DFT results

Formula & Space group & System & Theory & Remark & Result & experiment \\
\hline
cobalt phosphorus trisulfide (CoPS$_3$) & - & 2D sheet & PBEsol & - & net moment 0.04 μB/atom & - \\
Li$_2$Co$_3$TaO$_8$ & R$\bar{3}$m & +2% axial strain along [0001] at fixed cross-section & PBEsol & doubtful & theoretical band gap 0.78 eV & - \\
MoPtNi & Imm2 & - & PBEsol & - & energy of formation -0.27 eV/atom & - \\
lutetium niobate (LuNbO$_4$) & P2/c & +1.5% biaxial strain in (001), no Poisson relaxation & PBEsol & - & energy relative to the unstrained cell 5.202 meV/atom; mean in-plane stress, positive in tension 5.032 GPa & - \\
ordered MoS$_{0.5}$SeTe$_{0.5}$ & P3m1 & +1.5% equibiaxial strain in (0001) & WC & - & mean electron mass 0.65 m_e & - \\
AsPS$_4$ & I$\bar{4}$ & - & PBE & without LO-TO splitting & top optical phonon 492 cm-1 & - \\
Cu$_2$Cl$_3$ & R$\bar{3}$c & - & SevenNet-l3i5 (machine-learned potential) & - & lowest optical phonon at the zone centre (negative if imaginary) -45.84 cm⁻¹ & - \\
In$_3$P$_2$As & Cm & -2% equibiaxial strain in (001) & PBEsol & - & volume 25.6 Å³/atom & - \\
ordered W$_{0.5}$Mo$_{0.5}$Al$_5$ & P312 & +2% axial strain along [11$\bar{2}$0] at fixed cross-section & PBEsol & - & density of states within about 0.4 eV of the Fermi level 0.198 states/eV per atom; energy relative to the unstrained cell 4.319 meV/atom; uniaxial stress, positive in tension 4.578 GPa & - \\
B2 CoFe & Pm$\bar{3}$m & uniaxial strain ε = -3% along [110] & PBE & - & density 8.403 g/cm³; mean distance to the nearest neighbour 2.431 Å; shortest distance from Fe to its first shell of neighbours 2.431 Å; longest distance from Fe to its first shell of neighbours 2.474 Å; mean transverse strain 0.964 % & unstrained CoFe (wairauite, Pm-3m): density 8.2 g/cm³ \\
GaAl3As4 & Amm2 & +3% uniaxial strain along [100] & PBEsol & - & lowest optical phonon at the zone centre (negative if imaginary) 62.60 cm⁻¹ & - \\
Cd4S3Te & P3m1 & -2.4% biaxial strain in the (0001) plane & Stillinger-Weber (force field) & - & energy relative to the unstrained cell 12.44 meV/atom; mean in-plane stress, positive in tension -3.268 GPa & - \\
AuCu$_5$I$_6$ & P3m1 & - & LDA & - & mean electron mass 0.12 m_e & - \\
KLuF4 (potassium lutetium tetrafluoride) & R-3m & - & PBEsol & - & static permittivity 8.7 & - \\
half-Heusler HfNiSi & - & +2.25% axial strain along [001] at fixed cross-section & GW (G0W0 from PBEsol) & - & theoretical band gap 1.17 eV & - \\
ordered Sn$_{0.5}$Si$_{0.5}$O$_2$ & Pc & uniaxial strain ε = +3% along [010] & PBE+D3(BJ)+SOC & - & mean electron mass 0.59 m_e & - \\
SrCaTiSnO$_6$ & Pmmm & P = 2.5 GPa & PBE & - & theoretical band gap 2.97 eV & - \\
ordered Hf$_{0.5}$Ti$_{0.5}$Br$_{2.5}$Cl$_{1.5}$ & P1 & +3% biaxial strain in (001), no Poisson relaxation & PBE+D3(BJ) & - & mean distance to the nearest neighbour 2.421 Å; shortest distance from Cl to its first shell of neighbours 2.191 Å; longest distance from Cl to its first shell of neighbours 2.596 Å & - \\
CdSnO2 & P4mm & at 3 GPa & r2SCAN+D3(BJ) & - & volume 15.6 Å³/atom & - \\
barium monoferrite (BaFe$_2$S$_4$) & I4/m & +2.4% biaxial strain in (001), no Poisson relaxation & r2SCAN+rVV10 & - & theoretical band gap 1.23 eV & - \\
PbCaHf$_2$O$_6$ & P4/mmm & - & r2SCAN & - & mean electron mass 0.69 m_e & - \\
ordered CdS$_{0.5}$Se$_{0.25}$Te$_{0.25}$ & P3m1 & P3m1-ordered, unlike-pair fraction 20% & r2SCAN+D3(BJ) & doubtful: it includes the strain energy of another functional's geometry & energy relative to the P3m1 order with 40% unlike pairs -1.747 meV/atom & - \\
ordered K$_{0.5}$Li$_{0.5}$HS & P$\bar{4}$m2 & - & r2SCAN & - & theoretical band gap 3.63 eV & - \\
YbReMnSb$_2$ & P3m1 & uniaxial strain ε = +0.75% along [0001] & PBE & - & lattice constant a 3.960 Å; lattice constant c 8.500 Å; density 9.460 g/cm³; mean distance to the nearest neighbour 2.737 Å; shortest distance from Sb to its first shell of neighbours 2.656 Å; longest distance from Sb to its first shell of neighbours 2.743 Å & - \\
Ga$_2$AlAs$_3$ & P3m1 & - & PBEsol & doubtful & density 4.752 g/cm³ & - \\
ordered Sn$_{0.2}$Si$_{0.8}$C & I$\bar{4}$m2 & sheared by +5.4% between the [100] and [001] axes & PBEsol+D3 & - & mean electron mass 0.29 m_e & - \\
ordered NaCl$_{0.8}$Br$_{0.2}$ & R$\bar{3}$m & -1.5% equibiaxial strain in (0001) & PET-OMat-S (machine-learned potential) & - & volume 23.5 Å³/atom & - \\
ordered CaCl$_{0.4}$Br$_{1.6}$ & P4/n & - & r2SCAN & - & volume 27.6 Å³/atom & - \\
NaAg$_3$Li$_4$S$_4$ & P$\bar{4}$3m & -1% equibiaxial strain in (001) & LDA & - & theoretical band gap 1.12 eV & - \\
scandium tantalate (ScTaO$_4$) & P$\bar{4}$m2 & P = 4 GPa & PBE & - & theoretical smallest direct gap 3.084 eV & - \\
matlockite-type SrFCl & P4/nmm & - & GW (G0W0 from PBE) & - & theoretical band gap 8.67 eV & - \\
CrFe$_3$Ge$_8$ & C222 & - & PBEsol & - & theoretical band gap 0.00 eV & - \\